{"formula": "reaction CH3CH2I* → CH3CHI* + H* on Ru(0001) precovered with 1.3 DMPD per nm²", "case": "1.59 nm² cell, dmpd: 2,4-dimethylpentadienyl", "xc": "harmonic transition-state theory on RPBE//rev-vdW-DF2", "remark": "only an estimate, as no saddle converged; further bonds break past the saddle", "log10 of the forward rate constant in s⁻¹ at 200 °C": 1.5, "log10 of the forward rate constant in s⁻¹ at 300 °C": 3.5, "log10 of the forward rate constant in s⁻¹ at 400 °C": 4.9, "log10 of the reverse rate constant in s⁻¹ at 300 °C, per site at unit coverages": 6.4}
{"formula": "elementary step SiH2OC(CH3)(CHC(CH3)(O))(ads) → acac(ads) + SiH2(ads) on the Ir(100) surface", "case": "acac: acetylacetonate", "xc": "harmonic transition-state theory on RPBE//rev-vdW-DF2", "remark": "the saddle is mainly another motion than the bond's breaking; further bonds break past the saddle", "log10 of the forward rate constant in s⁻¹ at 200 °C": 10.7, "log10 of the forward rate constant in s⁻¹ at 300 °C": 11.0, "log10 of the forward rate constant in s⁻¹ at 400 °C": 11.3, "log10 of the reverse rate constant in s⁻¹ at 300 °C, per site at unit coverages": 8.9}
{"formula": "CH3CCHCCH3* → CH3CCHCCH2* + H* on Co/Si-terminated CoSi2(110)", "xc": "harmonic transition-state theory on rev-vdW-DF2", "remark": "this method missed its lab check on barriers", "log10 of the forward rate constant in s⁻¹ at 200 °C": 2.9, "log10 of the forward rate constant in s⁻¹ at 300 °C": 4.6, "log10 of the forward rate constant in s⁻¹ at 400 °C": 5.8, "log10 of the reverse rate constant in s⁻¹ at 300 °C, per site at unit coverages": 7.1}
{"formula": "HCOOH(a) → HCO(a) + OH(a) on chlorine-precovered molybdenum (321) at 7.2 Cl nm⁻²", "case": "slab area 1.11 × 10⁻¹⁴ cm² per cell", "xc": "harmonic transition-state theory on RPBE//rev-vdW-DF2", "remark": "the layer rearranges into a higher form than its reference, and a lower one may exist; the reactant is unbound in this method, so this means little", "log10 of the forward rate constant in s⁻¹ at 200 °C": 8.9, "log10 of the forward rate constant in s⁻¹ at 300 °C": 9.6, "log10 of the forward rate constant in s⁻¹ at 400 °C": 10.1}